{"formula": "perovskite-type RbNbO3", "sg": "Amm2", "case": "neutral Rb vacancy, 30-atom cell, from the pure elements", "xc": "GGA-PBE", "remark": "doubtful: it includes the strain energy of another functional's geometry", "ΔE_f [eV]": 3.9}
{"formula": "Mg3MnTe4", "sg": "P-4m2, No. 115", "case": "neutral Mn-site vacancy, 32-atom supercell, referenced to the pure elements", "xc": "LDA", "remark": "doubtful: it includes the strain energy of another functional's geometry", "ΔE_f [eV]": 0.9}
{"formula": "Hf3ZrC4", "sg": "R-3m", "case": "neutral Hf vacancy (site 1 of 2), 32-atom cell, from the pure elements", "xc": "GGA-PBE", "ΔE_f [eV]": 9.5}
{"formula": "HfN", "sg": "I4/mmm, No. 139", "case": "neutral Hf-site vacancy, biaxially strained by +0.75% in the (001) plane, supercell of 32 atoms, nitrogen-rich", "xc": "r²SCAN", "ΔE_f [eV]": -2.1}
{"formula": "cubic GaP", "case": "neutral Ga-site vacancy, phosphorus-rich, 32 atoms/cell", "xc": "LAK", "remark": "doubtful: it includes the strain energy of another functional's geometry", "ΔE_f [eV]": 4.0}
{"formula": "YSc3Al2N6", "sg": "P3m1", "case": "neutral Y vacancy, 48-atom cell, from the pure elements", "xc": "MACE-MPA-0 (machine-learned potential)", "ΔE_f [eV]": 5.4}
{"formula": "Ti2CO", "sg": "R-3m, No. 166", "case": "neutral Ti-site vacancy, 28-atom supercell, referenced to the pure elements", "xc": "PET-OMat-S (machine-learned potential)", "ΔE_f [eV]": 3.4}
{"formula": "ScInAlAs3", "sg": "P3m1, No. 156", "case": "neutral In self-interstitial, 24-atom supercell, referenced to the pure elements", "xc": "r²SCAN", "remark": "doubtful: it includes the strain energy of another functional's geometry", "ΔE_f [eV]": 1.8}
{"formula": "WTiS2Te2", "sg": "P-6m2, No. 187", "case": "neutral Te-on-Ti antisite defect, 24-atom supercell, referenced to the pure elements", "xc": "PBE+D3(BJ)", "ΔE_f [eV]": 4.3}
{"formula": "ordered Ga1.5Al0.5O3", "sg": "R3, No. 146", "case": "neutral Al-on-Ga antisite defect (site 3 of 3), 40-atom supercell, referenced to the pure elements", "xc": "PET-MAD-S 1.6 (machine-learned potential)", "ΔE_f [eV]": -3.0}
{"formula": "ordered Hf0.75Ti0.25N", "sg": "Pmm2, No. 25", "case": "neutral Hf-site vacancy (site 1 of 3), 32-atom supercell, referenced to the pure elements", "xc": "SevenNet-0 (machine-learned potential)", "ΔE_f [eV]": 3.7}
{"formula": "Au2Pb", "sg": "Fd-3m", "case": "neutral Au vacancy, 24-atom cell, Pb-rich", "xc": "GGA-PBEsol", "ΔE_f [eV]": 0.6}
{"formula": "SnGe5", "sg": "P3m1, No. 156", "case": "neutral Ge-site vacancy (site 5 of 5), germanium-rich, 24 atoms/cell", "xc": "MACE-MPA-0 (machine-learned potential)", "ΔE_f [eV]": 0.7}
{"formula": "TiIrSi2", "sg": "Pmc21, No. 26", "case": "neutral Ti-site vacancy, 32-atom supercell, referenced to the pure elements", "xc": "GGA-PBEsol", "ΔE_f [eV]": 1.4}
{"formula": "TiMoAl6", "sg": "C2/m, No. 12", "case": "neutral Al-site vacancy (next to 8 Al, 2 Mo and 2 Ti), 24-atom supercell, referenced to the pure elements", "xc": "GGA-PBE", "ΔE_f [eV]": 1.7}
{"formula": "Li2VAlO4", "sg": "Pmmn, No. 59", "case": "neutral Li-site vacancy, 32-atom supercell, referenced to the pure elements", "xc": "r2SCAN+rVV10", "ΔE_f [eV]": 2.2}
{"formula": "Nb5C2N3", "sg": "P-6m2, No. 187", "case": "neutral Nb-site vacancy (next to 6 C), 40-atom supercell, referenced to the pure elements", "xc": "GGA-PBEsol", "ΔE_f [eV]": 4.9}
{"formula": "Ga5As4Sb", "sg": "Cm", "case": "neutral As vacancy (site 4 of 4), 30-atom cell, from the pure elements", "xc": "PET-OMAD-S (machine-learned potential)", "ΔE_f [eV]": 2.8}
{"formula": "ordered Si2.5Ge0.5N4", "sg": "Pm, No. 6", "case": "neutral N-site vacancy (site 8 of 8), 28-atom supercell, referenced to the pure elements", "xc": "MACE-MPA-0 (machine-learned potential)", "ΔE_f [eV]": 4.8}
{"formula": "clausthalite (PbSe)", "case": "neutral Se-on-Pb antisite defect, lead-rich, 32 atoms/cell", "xc": "r²SCAN", "ΔE_f [eV]": 4.6}
{"formula": "K2TaNbO6", "sg": "P4/mmm, No. 123", "case": "neutral H in an interstitial position, 40-atom supercell, referenced to the pure elements", "xc": "r²SCAN", "remark": "doubtful", "ΔE_f [eV]": 3.4}
{"formula": "Na4MgAu", "sg": "I422, No. 97", "case": "neutral Au-site vacancy, 24-atom supercell, referenced to the pure elements", "xc": "PET-OMAD-S (machine-learned potential)", "ΔE_f [eV]": 1.3}
{"formula": "Heusler Ru2FeSn", "case": "neutral Sn-on-Ru antisite defect, 32-atom supercell, referenced to the pure elements", "xc": "r2SCAN+rVV10", "remark": "doubtful: it includes the strain energy of another functional's geometry", "ΔE_f [eV]": 2.4}
{"formula": "WMoP2Cl2", "sg": "P3m1, No. 156", "case": "neutral P-site vacancy (next to 3 Mo), 24-atom supercell, referenced to the pure elements", "xc": "GGA-PBE", "remark": "doubtful: it includes the strain energy of another functional's geometry", "ΔE_f [eV]": 2.2}